hydrolytic scission by liquid water of the silicon–nitrogen bond in SiH(NH2)2-NHSiH3 (a cluster representing hydrogen-rich nitride or polysilazane), pure water, 3 explicit water molecules added, via the associative pathway / ωB97M-V/SMD//B3LYP-D4 (remark: this method missed its lab check) / electronic energy of INT3 (adduct) relative to the separated reactants: -50.4 kJ/mol / electronic energy of the fourth transition state (Si–N bond breaking) with respect to the isolated reactants: -37.1 kJ/mol / electronic energy of the exit-channel complex relative to the separated-reactant asymptote: -99.3 kJ/mol
the aqueous cleavage of the Si-O bond of Si(OH)F2-OSiH3 (a cluster model of SiO2) by water (helped by H3PO4), 3 further explicit waters, etchant at 1 mol/L, associative path / ωB97M-V/SMD//B3LYP-D4 (remark: this method missed its lab check) / electronic energy of INT3 (adduct) relative to the separated reactants: -24.3 kJ/mol / electronic energy of the fourth transition state (Si–O bond breaking) with respect to the isolated reactants: -14.7 kJ/mol / electronic energy of the exit-channel complex relative to the separated-reactant asymptote: -28.3 kJ/mol